ML WSe2, one impact of a neutral 5 eV H atom, incident along the normal, aimed at a point 0.1 Å from the highest W atom, on a line that passes 1.84 Å from Se at the top and 1.87 Å from Se at the top, slab at 0 K, depths below the host's highest atom, negative above it | r2SCAN molecular dynamics (remark: one trajectory, not a mean) | kinetic energy of the slab (at 12.1 fs): 0.08 eV | kinetic energy of the slab (at 14.5 fs): 0.13 eV | kinetic energy of the slab (at 16.7 fs): 0.14 eV | kinetic energy of the slab (at 18.8 fs): 0.14 eV | kinetic energy of the slab (at 20.9 fs): 0.13 eV | kinetic energy of the slab (at 23 fs): 0.12 eV
bare monoclinic HfO2(-111), one impact of a neutral 50 eV Ar atom, incident at 30° from the normal, on a line that passes 1.97 Å from O 1.0 Å below the top and 0.48 Å from Hf 1.5 Å below the top, slab at 0 K, depths below the host's highest atom, negative above it | r2SCAN molecular dynamics (remark: one trajectory, not a mean) | kinetic energy of the slab (at 27.9 fs): 5.78 eV | kinetic energy of the slab (at 40.9 fs): 18.80 eV | kinetic energy of the slab (at 52.3 fs): 13.62 eV | kinetic energy of the slab (at 58 fs): 11.79 eV | kinetic energy of the slab (at 69.4 fs): 9.33 eV | kinetic energy of the slab (at 110.6 fs): 8.36 eV
p(2×2) asymmetric-dimer model of clean Si(100), one impact of a neutral 25 eV Kr atom, incident along the normal, on a line that passes 1.79 Å from Si at the top and 0.84 Å from Si 1.4 Å below the top, slab at 0 K, depths below the host's highest atom, negative above it | r2SCAN molecular dynamics (remark: one trajectory, not a mean) | kinetic energy of the slab (at 1.3 fs): 0.00 eV | kinetic energy of the slab (at 9.8 fs): 0.00 eV | kinetic energy of the slab (at 18.5 fs): 0.02 eV | kinetic energy of the slab (at 27.2 fs): 0.16 eV | kinetic energy of the slab (at 36.3 fs): 0.81 eV | kinetic energy of the slab (at 46.3 fs): 2.55 eV
Si3N4(0001) (β phase, OH coverage: 6.0 nm⁻², NH coverage: 6.0 nm⁻²), one impact of a neutral 50 eV Ar atom, incident along the normal, on a line that passes 1.51 Å from H 1.1 Å above the top and 0.44 Å from H 0.5 Å above the top, slab at 0 K, depths below the host's highest atom, negative above it | r2SCAN molecular dynamics (remark: one trajectory, not a mean) | kinetic energy of the slab (at 0.8 fs): 0.00 eV | kinetic energy of the slab (at 5 fs): 0.00 eV | kinetic energy of the slab (at 9.2 fs): 0.01 eV | kinetic energy of the slab (at 13.4 fs): 0.61 eV | kinetic energy of the slab (at 18.4 fs): 7.36 eV | kinetic energy of the slab (at 24.9 fs): 20.24 eV